First-principles data

According to r2SCAN+rVV10, C6H5NO7PbS (space group P-1) has a number of electrons in occupied 6p states per Pb atom of 0.8, a band center ε_6p − E_VBM of occupied Pb states of -4.54 eV, a number of electrons in occupied 2p states per C atom of 2.7, a band center ε_2p − E_VBM of occupied C states of -4.97 eV, a number of electrons in occupied 2p states per O atom of 4.7 and a band center ε_2p − E_VBM of occupied O states of -3.84 eV.
According to r2SCAN+rVV10, radium yttrium copper selenide (RaYCuSe3) (space group Cmcm) has a number of electrons in occupied 4d states per Y atom of 1.9, a number of electrons in occupied 3d states per Cu atom of 9.8, a band center ε_3d − E_VBM of occupied Cu states of -1.78 eV, a number of electrons in occupied 4p states per Se atom of 5.0 and a band center ε_4p − E_VBM of occupied Se states of -2.70 eV.
According to DFT (r2SCAN), calcium zinc nitride (Ca6Zn2N) (space group Fm-3m) has a number of electrons in occupied 3d states per Zn atom of 10, a Zn 3d-band center vs. EF (occupied states) of -6.91 eV, a number of electrons in occupied 2p states per N atom of 5.0 and a N 2p-band center vs. EF (occupied states) of -3.02 eV.
At the DFT (r2SCAN) level, CaFe2O4-type BaDy2O4 shows a number of electrons in occupied 5p states per Ba atom of 5.9, a band center ε_5p − E_VBM of occupied Ba states of -10.66 eV, a number of electrons in occupied 5d states per Dy atom of 1.3, a band center ε_5d − E_VBM of occupied Dy states of -1.92 eV, a number of electrons in occupied 2p states per O atom of 5.0 and a band center ε_2p − E_VBM of occupied O states of -1.31 eV.
At the DFT (r2SCAN) level, TiVRu intermetallic (space group Cmcm) shows a number of electrons in occupied 3d states per Ti atom of 2.9, a Ti 3d-band center vs. EF (occupied states) of -1.97 eV, a number of electrons in occupied 3d states per V atom of 3.9, a V 3d-band center vs. EF (occupied states) of -1.78 eV, a number of electrons in occupied 4d states per Ru atom of 7.4 and a Ru 4d-band center vs. EF (occupied states) of -3.04 eV.
At the DFT (r2SCAN) level, RhIn5 intermetallic (space group Pmma) shows a number of electrons in occupied 4d states per Rh atom of 8.5, a Rh 4d-band center vs. EF (occupied states) of -2.56 eV, a number of electrons in occupied 5s states per In atom of 1.1, an In 5s-band center vs. EF (occupied states) of -5.29 eV, a number of electrons in occupied 5p states per In atom of 1.8 and an In 5p-band center vs. EF (occupied states) of -3.54 eV.
At the DFT (r2SCAN) level, Na2BeGeO4 (space group P2_1/c) shows a number of electrons in occupied 4s states per Ge atom of 0.6, a band center ε_4s − E_VBM of occupied Ge states of -6.54 eV, a number of electrons in occupied 4p states per Ge atom of 1.0, a band center ε_4p − E_VBM of occupied Ge states of -3.42 eV, a number of electrons in occupied 2p states per O atom of 5.1 and a band center ε_2p − E_VBM of occupied O states of -1.76 eV.
At the r2SCAN+rVV10 level, Ba2OS (space group Cmc2_1) shows a number of electrons in occupied 5p states per Ba atom of 6.0, a band center ε_5p − E_VBM of occupied Ba states of -11.17 eV, a number of electrons in occupied 2p states per O atom of 5.4, a band center ε_2p − E_VBM of occupied O states of -0.83 eV, a number of electrons in occupied 3p states per S atom of 5.4 and a band center ε_3p − E_VBM of occupied S states of -0.73 eV.